First-principles data

Y25Al6Zr3N24 (space group P-3m1) | r2SCAN | net moment 0.00 μB/atom
NiCuSb2 (space group P-3m1) | r2SCAN | net moment 0.00 μB/atom
Hf23N24 (space group R-3m) | r²SCAN+rVV10 | net moment 0.00 μB/atom
Fe6GeTe3 (space group P6_3/m) | r2SCAN | net moment 1.54 μB/atom
ReGaAl (space group I4mm) | r2SCAN | net moment 0.26 μB/atom
AgBO2 (space group P2_1/c) | r2SCAN | net moment 0.00 μB/atom
Sr3MgZnAs2Se2 (space group R3m) | r²SCAN+rVV10 | net moment 0.00 μB/atom
Sc2Nb5Ga3Al20 (space group Cmmm) | r2SCAN | net moment 0.00 μB/atom
NiBi2 (space group P6_3/mmc) | OFR2 | net moment 0.00 μB/atom
NaMoO2 (space group R-3m) | r2SCAN | net moment 0.00 μB/atom
TlIn5Zr2(BO3)8 (space group R-3) | r2SCAN | net moment 0.00 μB/atom
Ba2Zr6N9 (space group P-31m) | PBEsol | net moment 0.00 μB/atom
Cd2GeSiN4 (space group Pc) | HSE06 | net moment 0.00 μB/atom
Ca3YRu4Ge2Si2 (space group P4mm) | r2SCAN | net moment 0.00 μB/atom
Sc5Sb2Te2 (space group Cmce) | r²SCAN+rVV10 | net moment 0.00 μB/atom
ZnBe4Te5 (space group R3m) | r2SCAN | net moment 0.00 μB/atom